gas-phase dissociation CF3CF=CH2⁺ → CH2CFCF2 + F⁺, parent molecule: 2,3,3,3-tetrafluoropropene by ωB97M-V//ωB97X-D3(BJ) (remark: not checked against measurements) → dissociation energy at 0 K 11.79 eV
the gas-phase dissociation Al(C5Me5)Me2⁺ → Al(C5Me5)Me + CH3⁺ by ωB97M-V//ωB97X-D3(BJ) (remark: not checked against measurements) → dissociation energy at 0 K 6.16 eV